Calculated properties

Q: What does HSE06 give for the (1 1 0) face of CaMg$_{2}$Y$_{3}$ (P4/mmm) (5.3 Å thick film)?
A: The calculated bandgap energy is 0.00 eV.

Task: estimate the r²SCAN result for the (1 1 0) face of Sr$_{2}$MgZn (Fm$\bar{3}$m) (8.4 Å thick film).
Answer: calculated bandgap energy 0.00 eV

Task: estimate the HSE06+D3(BJ) result for Nb$_{2}$CSSe (P3m1).
Answer: calculated bandgap energy 0.00 eV

Q: What does HSE06 give for the (110) surface of TiMoC (I41md) (4.5 Å film)?
A: The calculated bandgap energy is 0.00 eV.

Q: What does HSE06 give for a (100)-cut slab of Fe$_{4}$Pd$_{4}$Ni$_{5}$ (thickness ≈ 9 Å, indices referred to the ordered cell, Mn substituted for the outermost Fe)?
A: The calculated bandgap energy is 0.00 eV.

Task: estimate the HSE06 result for MgInGa$_{4}$O$_{8}$ (F$\bar{4}$3m).
Answer: calculated bandgap energy 0.00 eV

Task: estimate the PBEsol result for CsRbCd2SbAs (Imm2).
Answer: calculated bandgap energy 0.00 eV

Q: What does HSE06 give for inverse Heusler Fe$_{2}$CoAl?
A: The calculated bandgap energy is 0.00 eV.